Computed values

formula & space group & system & theory & result \\
\hline
CsCdZn$_3$Ga$_3$Al$_2$Te$_3$Se$_9$ & P1 & (1-10) surface & r2SCAN+rVV10 & surface energy per unit area 0.5 J/m^2 \\
Ba$_{16}$Y$_7$CuMo$_8$O$_{48}$ & I4mm & - & r2SCAN+U & formation enthalpy -3.0 eV per atom \\
Ni$_5$Pd$_7$ & C2/m & (30-2) surface & r2SCAN & surface energy per unit area 1.6 J/m^2 \\
(As$_4$S$_6$)(S$_8$)$_3$ & P1 & - & r2SCAN+D4 & bulk modulus 8 GPa \\